DFT results

The (01-15) surface of LiTaTeO6 (R3) was studied in r2SCAN meta-GGA, where its surface formation energy equals 1.36 J m-2.

Within HSE06 hybrid DFT, monoclinic Sc2I3 (C2/m) is found to have a calculated VBM–CBM gap of 0.88 eV.

monoclinic Mg2Sn2AsP3 (C2) was studied in r2SCAN meta-GGA, where its atomic volume equals 25.6 Å³/atom.

Within r2SCAN meta-GGA, interstitial F in V5Si3 (I4/mcm) (remark: with a doubt in its output) is found to have a binding energy for single-F insertion of 0.39 eV.

orthorhombic ZnSnN2 (Pna21) was studied in HSE06 hybrid DFT, where its atomic volume equals 13.4 Å³/atom.

orthorhombic Y3GaTe2 (Immm) was studied in r²SCAN+rVV10, where its ρ_calc equals 5.84 g cm⁻³, its formation energy ΔEcp relative to the most competing phases equals 19 meV/atom, its E_coh equals 4.85 eV/atom and its density of states at the Fermi level equals 0.25 per eV per atom.

Within r2SCAN meta-GGA, Lu2Mo3O12 (Pbcn) is found to have a ρ_calc of 4.06 g cm⁻³, a formation energy ΔEcp relative to the most competing phases of -17 meV/atom and an E_coh of 6.21 eV/atom.

Within r2SCAN meta-GGA, a tetragonal Ag16Mg7ZnGe8O32(101) slab (I-4) (remark: may be polar) is found to have a surface formation energy of 0.93 J m-2.

Within r2SCAN meta-GGA, orthorhombic YNiGa (Pnma) is found to have a modulus of rigidity (G) of 31 GPa and an E-modulus of 84 GPa.

Within r2SCAN meta-GGA, the (201) surface of ScPdGa (Pnma) is found to have a surface formation energy of 1.42 J m-2.

orthorhombic LaMnSb3 (Pbcm) was studied in r²SCAN+rVV10 (remark: the magnetic order is undecided), where its highest magnetic moment on any atom equals 3.64 μB, its saturation magnetization equals 0.29 T, its spin polarization ratio at the Fermi energy (absolute value) equals 8 % and its min(E_non-FM) − EFM equals 2 meV per magnetic atom.

tetragonal In2SeS2 (I41md) was studied in r2SCAN meta-GGA, where its ΔEf equals -0.70 eV/atom.